Simulation summary

LDA run on Al3PAs2 (Imm2), C substituting for P, 1 in 5 finished: substitution energy E_sub = 2.33 eV
PBE run on zincblende indium arsenide (F-43m, cubic), (110) slab, 13.1 Å film finished: average nearest-neighbor distance ⟨dNN⟩ = 2.663 Å, slab thickness between the outermost nuclei = 11.47 Å, closest atom–atom distance = 2.648 Å
LDA run on Si2CGe (I-42d), (110) surface, 8.8 Å film finished: electron affinity = 4.94 eV
PBEsol run on Al4SnSiO10 (Amm2, orthorhombic) (remark: doubtful) finished: hole effective mass mh* harmonically averaged over directions = 2.323 m_0
PBE0 run on Cd4SSe2Te (Pm, monoclinic), neutral Te on the Se site (site 1 of 2), 32-atom cell finished: calculated largest energy gap near the Fermi level = 1.961 eV, calculated HOMO-LUMO gap = 1.961 eV
PBE0+D3(BJ) run on indium(III) oxide (C2/m, monoclinic), (100) slab, 6.4 Å film finished: electron affinity = 4.68 eV; vs expt.: In2O3 (Ia-3): electron affinity = 4.45 eV
PBE run on InGaPSb (R3m, rhombohedral), (11-20) slab, 6.4 Å film finished: electron affinity = 4.64 eV
PBE run on cubic scandium nitride, (110) slab, 7.9 Å film finished: vacuum work function = 3.08 eV